## bare InAs(111)B surface in its (2×2) phase, neutral P atom on As's site, cell cross-section 1.92 nm² parallel to the surface
RPBE//r2SCAN+rVV10 results
remark: r2SCAN+rVV10 missed its lab check
energy change on moving the substituent from the fifth atomic layer to an adatom's place (negative if favourable): 0.20 eV
E_seg (atomic layer 5 → adatom-bearing site in layer 1, negative = favorable): 0.01 eV
threefold-site surface segregation energy relative to the fifth atomic layer (negative if favorable): 0.17 eV
segregation energy from the fifth to the third atomic layer (negative if favorable): -0.07 eV

## amorphous 1:3:6 indium-gallium-zinc oxide, Zn atom (neighbours O at 1.90, 1.92, 2.00 and 2.13 Å; nearest metal Zn at 2.78 Å; 2.34 Å from the defect) at an O vacancy (charge +2; the missing O was bonded to 1 Ga and 2 Zn; nearest metals Zn at 2.3 Å, Zn at 2.4 Å, Ga at 2.5 Å, Zn at 2.9 Å and Ga at 3.0 Å)
HSE06 on r2SCAN geometries results
remark: such values missed their lab check; a learned potential made the glass; the sign means little, as η is near 1
⁶⁷Zn quadrupolar coupling constant C_Q: -29.5 MHz
asymmetry parameter η of the electric field gradient tensor: 0.95

## amorphous 3:2:1 indium-gallium-zinc oxide, In atom (neighbours O at 2.08, 2.12, 2.13, 2.33 and 2.38 Å; H at 1.93 Å; nearest metal In at 3.12 Å; 1.93 Å from the defect) at an O vacancy holding one H (charge +1; as H on metal; the missing O was bonded to 3 In and 1 Ga; nearest metals In at 2.1 Å, In at 2.3 Å, In at 2.3 Å, Ga at 2.4 Å and Ga at 3.7 Å)
DFT-r2SCAN results
remark: not checked against measurements; a learned potential made the glass; without the cell's charged background, about 0.2 eV higher per unit of positive charge; with the core hole its sign may differ
initial-state In 1s core-level shift (CLS) from the mean In binding energy in the defect-free film: 0.27 eV
initial-state ΔBE(In 1s) vs. the same atom without the defect: 0.33 eV

## cleavage of the Ge–O bond by H3PO4 in water for the GeH(SiH3)2-OH cluster model of SiGe, 3 added explicit waters, c(etchant) = 1 mol/L, along the associative path
ωB97M-V/C-PCM//B3LYP-D4 results
remark: this method missed its lab check; the change with temperature is unreliable
log₁₀(k_TST/s⁻¹) per bond (80 °C, [etchant] = 1 M): 4.6
log₁₀(k_TST/s⁻¹) per bond (160 °C, [etchant] = 1 M): 4.4

## (100) germanium with a 2×1 dimer reconstruction and every dimer atom singly H-terminated, etch step (*Ge)2(*GeH)Ge(OCH3) + HCl(g) → (*Ge)2GeCl(OCH3) + *GeH2 (HCl breaking the Ge-Ge dimer bond), computational cell spanning 1.28 nm² in the surface plane
r2SCAN+rVV10 results
remark: not checked against measurements
energy change on forming the product from the separated reactants: -0.69 eV

## an antiparallel bilayer of HfS2 sliding from AbC AcB to AbC BaC stacking, under a vertical pressure of 8 GPa, sites lettered from the bottom, anions in capitals
optB86b-vdW results
remark: not checked against measurements; this method probably binds layers somewhat too strongly
barrier height along the sliding path: 54.06 meV per unit cell
interlayer slip barrier per unit interface area: 4.783 meV/Å²

## Si-doped 2H-WS2 (P63/mmc) with 2.08% of S sites substituted (7.7×10²⁰ cm⁻³), bulk layered material, ordered neutral dopants, lattice constants fixed at pristine r2SCAN+rVV10 values, SOC neglected
HSE06 on r2SCAN+rVV10 geometries results
remark: not checked against measurements; one dopant per cell can't show mixed charge states
number of free carriers each dopant contributes to the host bands: 0.00

## α-cristobalite SiO2(101) with 4.9 single silanols per nm², reaction O-BBr2* + H2O → O-BBr(OH)* + HBr (co-reactant's ligand exchange; following O-H* + BBr3 → O-BBr2* + HBr; the grafted B is bonded to one O of the surface), 1.63 nm² cell
transition-state theory on rev-vdW-DF2//r2SCAN+rVV10 results
remark: r2SCAN+rVV10 missed its lab check on barriers; the products lie above the transition state
base-10 log of the elementary-step rate constant, in s⁻¹, from the adsorbed initial state at 100 °C: 8.6
base-10 log of the elementary-step rate constant, in s⁻¹, from the adsorbed initial state at 200 °C: 9.4
base-10 log of the elementary-step rate constant, in s⁻¹, from the adsorbed initial state at 300 °C: 10.0
base-10 log of the elementary-step rate constant, in s⁻¹, from the adsorbed initial state at 400 °C: 10.4

## monoclinic zirconium(IV) oxide (P2_1/c, monoclinic), niobium–carbon defect pair (NbZr–CO), charge -2, spin 1/2, on the O site with 4 Zr at a mean 2.21 Å, about C1 symmetry, nucleus: Nb with 1 C at 2.02 Å and 6 O at 2.10 to 2.33 Å, part of the defect and with the most spin
DFT-HSE06 results
Voronoi spin population of the atom: 0.730 electrons
PAW-sphere s spin population of the atom: 0.004 electrons
l = 1 component of the spin population in the atom's PAW sphere: 0.006 electrons
N_d↑ − N_d↓ in the atom's PAW sphere: 0.709 electrons

## reaction Ru(dmpd)2* → Ru(dmpd)* + dmpd* on Ru(0001) precovered with 7.5 NH per nm², 1.59 nm² cell, dmpd: 2,4-dimethylpentadienyl
harmonic transition-state theory on rev-vdW-DF2 results
remark: this method missed its lab check on clean surfaces' barriers; the layer has a lower arrangement that the search missed; the saddle has no imaginary mode on a rigid slab; the saddle is mainly another motion than the bond's breaking; may be too fast, as any rise to the separated fragments isn't counted
decadic logarithm of the forward rate coefficient in s⁻¹ at 200 °C: -5.6
decadic logarithm of the forward rate coefficient in s⁻¹ at 300 °C: -2.5
decadic logarithm of the forward rate coefficient in s⁻¹ at 400 °C: -0.4
common logarithm of the reaction probability per surface collision from the gas phase at 300 °C, layer blocking not included: -17.8

## clean Rh(111), band of the up-and-down vibration of H bonded to three Rh (mixed with the in-plane vibration of H bonded to three Rh; 3 modes per cell) at the reacting site before the step SiH3* → SiH2* + H* (earlier: SiH4 dissociates at its bond to H), cell covering 1.0 square nanometres
DFT-PBEsol results
remark: not checked against measurements; two H had left the Si atom beforehand, which the equation doesn't show
infrared intensity per cell for polarization perpendicular to the surface: 0.0 km/mol

## the reaction CH3CHCH* → CH3CCH* + H* on Al-terminated Ni2Al3(10-11)
harmonic transition-state theory on rev-vdW-DF2 results
remark: this method missed its lab check on barriers
decadic logarithm of the forward rate coefficient in s⁻¹ at 200 °C: 8.6
decadic logarithm of the forward rate coefficient in s⁻¹ at 300 °C: 9.4
decadic logarithm of the forward rate coefficient in s⁻¹ at 400 °C: 9.9
log10 k_b (s⁻¹ per site, unit coverages) at 300 °C: 5.3

## ZB Zn0.67Mg0.33O containing germanium dopants on 4.17% of cation sites and compensating cation vacancies at a site fraction of 4.17%, zero stress, one Zn28Mg16Ge2O48 special quasirandom structure (SQS)
r2SCAN+rVV10 results
effective coordination number of Zn: 3.9
average length of bonds to Zn: 1.961 Å
effective coordination number of Mg: 3.9
average length of bonds to Mg: 1.956 Å
effective coordination number of Ge: 4.0
average length of bonds to Ge: 1.773 Å

## initially bare Nb(110), after adsorbing 13.0 H per nm², reaction H(g) → H(surface), 0.92 nm² cell
rev-vdW-DF2//r2SCAN+rVV10 results
remark: r2SCAN+rVV10 missed its lab check
mean reaction energy between zero coverage and this coverage: -3.34 eV

## decomposition of SiHCl3* to SiCl3* + H* over silicon-terminated Mo3Si(110) with preadsorbed chlorine (8.9 atoms/nm²), 1.35 nm² of surface per periodic cell
RPBE//rev-vdW-DF2 results
remark: the layer rearranges into a higher form than its reference, and a lower one may exist; DFT didn't follow the whole path
apparent activation barrier, referenced to the gas-phase reactant: 4.43 eV

## the reaction Ir(CH2CHCH2)(CO)3* → Ir(CO)3* + CH2CHCH2* on Ir(211) precovered with 7.7 O per nm², 1.82 nm² cell
r2SCAN+rVV10//rev-vdW-DF2 results
remark: the same calculation in rev-vdW-DF2 missed its lab check on clean surfaces' barriers; the barrier may be too high, as the path starts above the reactants' lowest state; a lower path may have been missed
apparent activation barrier, referenced to the gas-phase reactant: -2.15 eV